r2SCAN predicts that the Σ51 (551)[1-10] symmetric tilt grain boundary in fluorite CoSi2 (remark: may include another fault beside the boundary; a lower structure may exist; may depend on the cell's size) has a distance from the centre of the largest interstitial void to the nearest atomic nucleus of 2.39 Å.
r2SCAN gives the asymmetric 43.1° grain boundary (3 -15 5)/(13 -9 3) (Σ37) in fcc Cu a largest interstitial site radius, center to nearest nucleus of 2.08 Å.
r2SCAN predicts that the (11-27)[1-100] symmetric tilt grain boundary in hcp Ru has a distance from the centre of the largest interstitial void to the nearest atomic nucleus of 2.09 Å.
r2SCAN predicts that the Σ5 (310)[001] symmetric tilt grain boundary in fcc Al has a distance from the centre of the largest interstitial void to the nearest atomic nucleus of 2.30 Å.
r2SCAN predicts that the (201) twin boundary in C54 TiSi2 (conventional cell with a the shortest and c the longest edge) has a distance from the centre of the largest interstitial void to the nearest atomic nucleus of 2.06 Å.
r2SCAN gives the WC-type WC (21-31) twin boundary a distance from the centre of the largest interstitial void to the nearest atomic nucleus of 2.11 Å.
r2SCAN gives the Σ25[001](710) STGB in BCC W a distance from the centre of the largest interstitial void to the nearest atomic nucleus of 2.37 Å.
r2SCAN gives the Σ39 (752)[-111] symmetric tilt grain boundary in CsCl-type RhAl a distance from the centre of the largest interstitial void to the nearest atomic nucleus of 2.11 Å.
r2SCAN gives the Σ3 (111)[1-10] symmetric tilt grain boundary in fluorite NiSi2 a distance from the centre of the largest interstitial void to the nearest atomic nucleus of 2.51 Å.
r2SCAN predicts that the (31-42) TB in h.c.p. Ti (remark: r2SCAN puts another bulk phase lower; may depend on the cell's size; the boundary is a wide layer) has a distance from the centre of the largest interstitial void to the nearest atomic nucleus of 2.08 Å.
r2SCAN predicts that the Σ7 (111) twist grain boundary in diamond-cubic Si (remark: may depend on the cell's size) has a distance from the centre of the largest interstitial void to the nearest atomic nucleus of 2.59 Å.
r2SCAN gives the Σ25 (534)[11-2] symmetric tilt grain boundary in CsCl-type RuAl a distance from the centre of the largest interstitial void to the nearest atomic nucleus of 2.06 Å.
r2SCAN predicts that the Σ57 (445)[1-10] symmetric tilt grain boundary in CsCl-type NiAl has a distance from the centre of the largest interstitial void to the nearest atomic nucleus of 2.09 Å.
r2SCAN gives the symmetrical tilt grain boundary (11-27)[1-100] in hcp zirconium (remark: r2SCAN puts another bulk phase lower; may depend on the cell's size; the boundary is a wide layer) a distance from the centre of the largest interstitial void to the nearest atomic nucleus of 2.30 Å.
r2SCAN predicts that the asymmetric 45.0° grain boundary (4 -4 1)/(-1 -14 10) (Σ99) in fcc Rh has a largest interstitial site radius, center to nearest nucleus of 2.16 Å.
r2SCAN gives the Σ31 (7-32)[11-2] symmetric tilt grain boundary in bcc Ta a distance from the centre of the largest interstitial void to the nearest atomic nucleus of 2.16 Å.
r2SCAN predicts that the Σ3 (111)[1-10] symmetric tilt grain boundary in CsCl-type IrAl has a distance from the centre of the largest interstitial void to the nearest atomic nucleus of 2.11 Å.
r2SCAN gives the Σ7 (21-30)[0001] symmetric tilt grain boundary in AlB2-type TiB2 a distance from the centre of the largest interstitial void to the nearest atomic nucleus of 1.76 Å.
r2SCAN predicts that the asymmetric 21.8° grain boundary (1 -5 3)/(1 -17 5) (Σ21) in fcc Ir has a largest interstitial site radius, center to nearest nucleus of 2.25 Å.
r2SCAN predicts that the asymmetric 50.1° grain boundary (2 -3 0)/(-2 8 -7) (Σ39) in L12 Al3Sc has a largest interstitial site radius, center to nearest nucleus of 2.41 Å.
r2SCAN predicts that the asymmetric 35.4° grain boundary (1 -4 1)/(-11 -4 5) (Σ27) in bcc Nb (remark: may depend on the cell's size) has a largest interstitial site radius, center to nearest nucleus of 2.22 Å.
r2SCAN gives the Σ43 (335)[1-10] symmetric tilt grain boundary in bcc Mo a distance from the centre of the largest interstitial void to the nearest atomic nucleus of 2.10 Å.
r2SCAN predicts that the Σ11 (332)[1-10] symmetric tilt grain boundary in rock-salt TaC (remark: a lower structure may exist) has a distance from the centre of the largest interstitial void to the nearest atomic nucleus of 2.06 Å.
r2SCAN gives the (11-26) twin interface in MoP (WC type) a distance from the centre of the largest interstitial void to the nearest atomic nucleus of 2.17 Å.